First-principles data

Task: estimate the HISS result for an O vacancy holding one H in amorphous Sn-Zn oxide (Sn:Zn = 1:1) (12 sampled sites that can trap electrons, Fermi level at the conduction band minimum) (remark: a learned potential made the glass; not checked against measurements).
Answer: percentage of sites whose stable charge state is +1 67 % and percentage of sites whose stable charge state is -1 33 %

Q: What does r2SCAN give for substitutional copper on the gallium site paired with a hydrogen interstitial in GaAs (gallium arsenide) (N↑ − N↓ equivalent to 1 μB at q = 0 and 0 μB at q = -1) (remark: depends on the cell's size; such values missed their lab check)?
A: The relaxation energy in charge state 0, from the equilibrium geometry of charge state -1 is 0.05 eV, the Huang–Rhys factor in charge state 0, starting from the geometry of charge state -1 is 3.2, the effective phonon frequency ħΩ for charge state 0 in the 0/-1 configuration coordinate diagram is 13 meV, the relaxation energy in charge state -1, from the equilibrium geometry of charge state 0 is 0.06 eV, the Huang–Rhys factor in charge state -1, starting from the geometry of charge state 0 is 3.5 and the effective phonon frequency ħΩ for charge state -1 in the 0/-1 configuration coordinate diagram is 14 meV.

Q: What does LAK on r2SCAN geometries give for an O atom (bonded to 2 In and 2 Zn; 3.35 Å from the defect) at interstitial H (charge +1; as a hydroxyl; nearest metals Ga at 2.5 Å, In at 2.7 Å, Ga at 2.9 Å, In at 3.1 Å and Zn at 3.1 Å) in InGaZnO4 quenched into the amorphous state at 3 K ps⁻¹ (remark: such values missed their lab check; a learned potential made the glass)?
A: The ¹⁷O quadrupolar coupling constant C_Q is -1.53 MHz.

Task: estimate the rev-vdW-DF2 result for an ordered monolayer of the phosphonic acid C4H11O3P (R-PO(OH)2 → RPO3H* + H*, R = butyl, H* on a surface anion) on clean β-Ga2O3 (010) surface (2.91 molecules/nm², 2 per cell) (remark: this kind of calculation missed its lab check; such tilts were far too large; protons moved, so the layer isn't quite the equation's product; includes a rearrangement of the surface).
Answer: average tail tilt angle from the surface normal 59 deg

Task: estimate the r2SCAN on HSE06 geometries result for an iridium interstitial in corundum (alumina) (charge 0, spin 1/2, about C1 symmetry, nucleus: O with 3 Al at 1.81 to 1.98 Å and 1 Ir at 2.05 Å, 2.05 Å from the atom with the most spin) (remark: this charge is never the stable one; in a test radical the isotropic part was over 25% off the all-electron value).
Answer: isotropic ¹⁷O hyperfine constant A_iso -31.3 MHz and anisotropic ¹⁷O hyperfine coupling constant b (A∥ = a + 2b) -10.8 MHz

Task: estimate the DD-PBE0 on HSE06 geometries result for Mn on Al's site in wurtzite AlN (P63mc) (charge 0, spin 2, about C3v symmetry, nucleus: Al with 4 N at 1.89 to 1.90 Å, 3.06 Å from the atom with the most spin, mean of 3 alike) (remark: the isotropic part lacks core polarization).
Answer: a_iso(²⁷Al) 1.66 MHz and b(²⁷Al) = (A∥ − A_iso)/2 0.69 MHz

Q: What does r2SCAN+rVV10 give for the ligand transfer F* + AlH(CH3)2 → H* + AlF(CH3)2, which hands H to a top Zr atom (originally bonded to 6 F) on (-111) crystal plane of beta-phase ZrF4, as a surface (surface unit cell of 1.80 nm²) (remark: not checked against measurements)?
A: The adsorption energy before reaction (negative if bound) is -1.60 eV, the overall reaction energy, separated reactants to separated products is 0.55 eV, the reaction energy before product desorption, relative to the separated reactants is -1.23 eV, the E_des of the gaseous product is 1.77 eV and the energy change of reaction at infinite separation of reactants and products, using the lowest-energy form of the surface found is 0.43 eV.

Q: What does RPBE on rescaled r2SCAN geometries give for a substrate-free layer, 1.7 nm thick, parallel to the (010) plane of HfSi2 (hafnium disilicide) (Cmcm) (11-atomic-layer slab, Si-terminated on both sides, unrelaxed spacing of 2.10 Å to the subsurface Hf layer) (remark: not checked against measurements)?
A: The excess energy with respect to bulk at 0 K with diamond-cubic silicon as the reference for surplus atoms is 0.197 eV atom⁻¹ and the excess energy normalized by nominal surface area (T = 0 K, extra atoms referred to diamond-phase Si) is 1.63 J m-2.

Q: What does RPBE on rescaled r2SCAN geometries give for a substrate-free layer, 2.91 nm thick, parallel to the (110) plane of OsSi (osmium monosilicide) (Pm-3m) (14 atomic layers thick, [1-10] transport direction, T = 300 K) (remark: not checked against measurements)?
A: The ballistic conductance per unit width is 15.5 G₀/nm, the Sharvin conductance per unit area is 0.410 ×10¹⁵ S/m², the ballistic G/A as a fraction of the bulk value is 0.853 and the conductivity relative to bulk at the same constant relaxation time is 0.565.

Q: What does harmonic transition-state theory on RPBE//rev-vdW-DF2 give for the reaction Ni(CH2CHCH2)(Cp)* → Ni(CH2CHCH)(Cp)* + H* on Al/Ni-terminated NiAl(110) precovered with 10.7 H per nm² (0.94 nm² surface supercell) (remark: the barrier may be too high, as the path starts above the reactants' lowest state; may be too fast, as any rise to the separated fragments isn't counted; the reactant is unbound in this method, so this means little)?
A: The log10 of the rate constant of the forward reaction in s⁻¹ at 200 °C is -7.5, the log10 of the rate constant of the forward reaction in s⁻¹ at 300 °C is -4.2 and the log10 of the rate constant of the forward reaction in s⁻¹ at 400 °C is -1.9.

Q: What does r2SCAN+rVV10 + harmonic transition-state theory on rescaled r2SCAN geometries and vibrations give for interstitial nitrogen diffusion in Re (rhenium) (P6_3/mmc) (parallel to [001] (fastest direction), N2 pressure of 1 bar, dilute-solution approximation, ignoring compound precipitation) (remark: the same calculation in r2SCAN missed its lab check on diffusivities)?
A: The log10 permeability in atoms/(m·s) at 100 °C is -9.4, the log10 permeability in atoms/(m·s) at 400 °C is 3.3 and the log10 permeability in atoms/(m·s) at 800 °C is 9.3.

Task: estimate the r2SCAN result for polar orthorhombic (Pca21) Hf0.25Zr0.75O2 with Al on 6.25% of the cation sites and compensating vacancies on 1.56% of the O sites (stress-free, one quasi-random Zr23Hf7Al2O63 cell).
Answer: ⟨ε^S⟩, static relative permittivity 27.9, εa at fixed strain (static, long axis) 20.8, static dielectric tensor component ε22 at constant strain 28.4 and static k value along the polar c axis at fixed strain 34.5

Task: estimate the rev-vdW-DF2//r2SCAN+rVV10 result for the reaction Mg(tfac)2* → Mg vacancy + Mg(tfac)2(g) (tfac = trifluoroacetylacetonate) at a top Mg atom (originally bonded to 5 Cl) on MgCl2(10-14) (1.56 nm² cell) (remark: not checked against measurements).
Answer: E_des of the etch product 2.09 eV

Task: estimate the LDA result for monoclinic (P21/c) ZrO2 with Y on 3.12% of the cation sites, Gd on 3.12% of the cation sites and compensating vacancies on 1.56% of the O sites (stress-free, one quasi-random Zr30YGdO63 cell) (remark: not checked against measurements).
Answer: direction-averaged optical permittivity 5.19

Task: estimate the r2SCAN result for VN (vanadium nitride) (Fm-3m) (tensile axis ∥ [111], all other σij = 0) (remark: in r2SCAN the structure is unstable, or nearly so, even before it's strained).
Answer: true tensile stress σ at ε = 15% 43.8 GPa, true tensile stress σ at ε = 17.5% 51.9 GPa, true tensile stress σ at ε = 20% 60.3 GPa, true tensile stress σ at ε = 22.5% 68.5 GPa, true tensile stress σ at ε = 25% 76.1 GPa and true tensile stress σ at ε = 27.5% 82.8 GPa

Task: estimate the r2SCAN result for an In atom (bonded to 5 O; to 6 O without the defect; 2.34 Å from the defect) at an O vacancy holding two H (charge 0; as two H on metals; the missing O was bonded to 3 In; nearest metals In at 1.8 Å, In at 2.2 Å, In at 2.3 Å, In at 3.1 Å and In at 3.3 Å) in amorphous In-Zn oxide (In:Zn = 5:1) (remark: such values missed their lab check, which had only other elements; a learned potential made the glass; includes a lasting rearrangement of the glass).
Answer: ¹¹⁵In quadrupolar coupling constant C_Q -100 MHz and η (EFG) 0.88

Q: What does TASK on r2SCAN geometries give for InAlP2 (P-4m2) with Te on 3.12% of the P sites (6.8×10²⁰ cm⁻³) (ordered alloy, periodic array of neutral dopants, at the undoped r2SCAN lattice, no spin-orbit coupling) (remark: not checked against measurements)?
A: The shift of the lowest split CBM level upon doping is -0.235 eV, the spectral weight of the lowest level formed by splitting of the conduction band edge Ec is 44 %, the conduction band edge shift ΔEc on doping (second-lowest split level) is 0.026 eV and the Bloch spectral weight of the next-to-lowest level of the split CB edge is 50 %.

Q: What does rev-vdW-DF2 give for NiCp2 adsorbed on Ni/Si-terminated NiSi(111) precovered with 7.8 Ni per nm² (1.54 nm² surface supercell) (remark: an adsorbate's ring lies on the surface, and has nearly left its metal)?
A: The Bader charge on the adsorbate (net) is -0.51 e, the work function shift upon adsorption is -0.67 eV and the highest harmonic vibrational frequency of the adsorbate is 3172 cm^-1.

Q: What does r2SCAN give for a Ga atom (bonded to 4 O; 3.95 Å from the defect) at an O vacancy holding one H (charge +1; as H on metal; the missing O was bonded to 2 Ga and 1 Zn; nearest metals Ga at 1.7 Å, Zn at 2.2 Å, Ga at 2.2 Å, Zn at 2.8 Å and Ga at 3.2 Å) in In-Ga-Zn oxide (amorphous, 2:3:1 metal atomic ratio) (remark: not checked against measurements; a learned potential made the glass; includes a lasting rearrangement of the glass; without the cell's charged background, about 0.2 eV higher per unit of positive charge; with the core hole its sign may differ)?
A: The Ga 1s BE shift (initial state only) vs. mean Ga BE of the defect-free film is -0.32 eV and the initial-state Ga 1s core-level binding energy shift relative to the same atom in the defect-free structure is 0.26 eV.

Q: What does PBEsol on r2SCAN+rVV10 geometries give for a vacuum-separated Hf0.5Zr0.5O2 (101) slab containing 6 cation planes and constructed from the tetragonal structure (space group P42/nmc) (indexed on a 3.6 × 3.6 × 5.2 Å cell, Hf and Zr in alternate planes, with 2 H2O taken up on each face, doped with 1 Ti for Hf per 45 Å² cell, dopants in the middle layers) (remark: not checked against measurements; the doped film is only metastable)?
A: The energy of solution of rutile TiO2 with formation of monoclinic HfO2 is 0.144 eV per Ti.

Task: estimate the r2SCAN ΔSCF on r2SCAN+rVV10 geometries result for a surface Si atom (bonded to 3 N, and to C of the adsorbate; 0.2 Å below the adsorbate-free surface's top heavy atom; one of 2 alike) beside reacted SiH3(NiPr2) (split into C6H14NSi (on N and Si), H (on Si) and 2 × H (on N)) on pristine β-Si3N4(0001) (adsorption density 0.67 nm⁻²) (remark: its lab check passed, but had no case like this; the surface is metastable, as it has a lower form; other products may be lower).
Answer: EB(Si 2p3/2) (adsorbate-free surface E_vac = 0, calibrated to one experimental line) 106.95 eV, ΔBE(Si 2p3/2) vs. the substrate peak 0.14 eV, initial-state component of the Si 2p3/2 binding energy shift with respect to the substrate line 0.15 eV and final-state (screening) contribution to the Si 2p3/2 binding energy shift from the substrate line -0.01 eV

Q: What does r2SCAN+rVV10 give for the reaction Ge-Se + NH3 → Ge-NH2 + H-Se of one molecule with one Ge-Se bond in non-crystalline GeSe2 (representative scissile bond of 2.4 Å, attacked Ge center 4-fold coordinated by Se, departing Se 2-fold by Ge with a bond angle of 101°) (remark: this method missed its lab check on reaction energies; a learned potential made the glass)?
A: The energy change on reaction, starting from the free gas and the gas-free glass (negative when favoured) is 0.91 eV.

Q: What does r2SCAN on HSE06 geometries give for substitutional boron on the gallium site paired with substitutional fluorine on the nitrogen site in GaN (gallium nitride) (charge +1, spin 1/2, about C1 symmetry, nucleus: B with 3 N at 1.53 Å, part of the defect, 3.71 Å from the atom with the most spin) (remark: this charge is never the stable one; in a test radical the isotropic part was over 25% off the all-electron value)?
A: The isotropic ¹¹B hyperfine coupling constant is -0.18 MHz and the A_dip(¹¹B) (A∥ = A_iso + 2A_dip) is 0.53 MHz.

Task: estimate the PBEsol result for the band of the Mo-Cl stretch of Cl bonded to Mo (one mode per cell) at the reacting site after the step MoO2Cl2 → MoO2Cl* + Cl* on clean Ir(111) (1.0 nm² supercell) (remark: such values missed their lab check in r2SCAN+rVV10; the product may have lower forms).
Answer: ν̃_harm 422 cm^-1

Q: What does HSE06 give for a substitutional selenium dopant paired with an oxygen interstitial in Si (silicon) (global-minimum configuration found for each charge state)?
A: The thermodynamic transition level ε(+2/+1) relative to the valence band maximum at a hydrostatic volumetric strain of -1.5% is 0.573 eV, the thermodynamic transition level ε(+2/+1) relative to the valence band maximum at a hydrostatic volumetric strain of +1.5% is 0.581 eV, the defect level (+2/+1) above Ev with -2% biaxial strain in the (001) plane, in the energetically preferred orientation is 0.415 eV, the defect level (+2/+1) above Ev with +2% biaxial strain in the (001) plane, in the energetically preferred orientation is 0.386 eV, the thermodynamic transition level (+2/+1) relative to the valence band maximum, uniaxial stress along [110] giving -1% strain, energetically preferred orientation is 0.497 eV and the thermodynamic transition level (+2/+1) relative to the valence band maximum, uniaxial stress along [110] giving +1% strain, energetically preferred orientation is 0.520 eV.

Task: estimate the r2SCAN result for an O atom (bonded to 4 Zn; 3.78 Å from the defect) at an O vacancy holding one H (charge +1; as H on metal; the missing O was bonded to 5 Zn; nearest metals Zn at 2.1 Å, Zn at 2.1 Å, Zn at 2.4 Å, Zn at 2.4 Å and Zn at 2.8 Å) in amorphous gallium zinc oxide with an atomic Ga:Zn ratio of 1:5 (remark: such values missed their lab check; a learned potential made the glass).
Answer: ¹⁷O quadrupolar coupling constant C_Q 3.23 MHz and η (EFG) 0.63

Task: estimate the PBEsol ΔSCF on r2SCAN+rVV10 geometries result for a C atom (in C3H9Si; bonded to 3 H and Si; C-Si 1.87 Å; one of 2 alike) of reacted SiMe3Cl (split into C3H9Si (on O) and Cl (on Y)) on bixbyite-phase Y2O3(111) after hydroxylation, with 3.1 OH/nm² in bridging positions (adsorption density 0.52 nm⁻²) (remark: its lab check passed, but had no case like this; other products may be lower).
Answer: EB(C 1s) (adsorbate-free surface E_vac = 0, calibrated to one experimental line) 288.24 eV

Task: estimate the r2SCAN result for substitutional nitrogen on the selenium site paired with substitutional nitrogen on the selenium site in 2H-tungsten diselenide (2H polytype, at the measured lattice, charge 0, Cs symmetry, local vibrational mode: the 8th highest of 8, mostly of atoms other than the defect's N and N, in a phonon gap) (remark: its lab check passed, but had no case like this).
Answer: ν_harm 160 cm^-1

Task: estimate the PBEsol ΔSCF on r2SCAN+rVV10 geometries result for an O atom (bonded to C, and to Hf of the surface) of intact adsorbed RuCpEt(CO)2 on hydroxylated monoclinic HfO2(-111), with 2.3 terminal OH and 2.3 bridging OH per nm² (coverage 0.76 per nm²) (remark: its lab check passed, but had no case like this).
Answer: EB(O 1s) (adsorbate-free surface E_vac = 0, calibrated to one experimental line) 538.67 eV and ΔBE(O 1s) vs. the substrate peak 3.32 eV

Q: What does r2SCAN ΔSCF on r2SCAN+rVV10 geometries give for an N atom (in F2N; bonded to 2 F, and to Ge of the surface) of reacted NF3 (split into F2N (on Ge) and F (on Ge)) on Ge(100)-(2×1), with one H on each dimer atom (coverage 0.78 per nm²) (remark: not checked against measurements; other products may be lower; less sure, as electrons probably drifted into a level that the hole pulls down)?
A: The ΔEB(N 1s) relative to N bound to 3 F in NF3(g) is -7.87 eV and the N 1s BE shift due to final-state effects, referenced to N with 3 bonded F neighbors in NF3 vapor is -3.55 eV.

Task: estimate the PBEsol result for KTaO3 (Pm-3m) (cubic perovskite structure, in tension along [110], other stresses relaxed) (remark: past the first instability in r2SCAN).
Answer: true tensile stress σ at ε = 45% 57.6 GPa

Task: estimate the r2SCAN + Landauer transport result for N solute at the Σ19(116)[1-10] symmetric tilt GB in bcc W (interstitial, 1.62 solute atoms/nm²) (remark: this method missed its lab check on pure metals' clean boundaries; may not be converged).
Answer: solute contribution to the specific grain boundary resistance -0.15 fΩ m², specific resistance 1.15 fΩ m², mean electron reflectivity 50.3 % and Landauer G/A 0.4365 ×10¹⁵ S/m²